DFT results

formula	space group	system	method	remark	result
Al2Sc2YN5	No. 12	under biaxial strain of +0.5% in the (001) plane	DFT (r2SCAN)	-	reciprocal of the direction-averaged inverse hole effective mass 0.480 m₀; energy relative to the unstrained structure 0.723 meV atom⁻¹; average in-plane stress (tensile positive) 2.411 GPa
CsCN	No. 59	-	hybrid DFT (HSE06)	doubtful	reciprocal of the direction-averaged inverse hole effective mass 2.335 m₀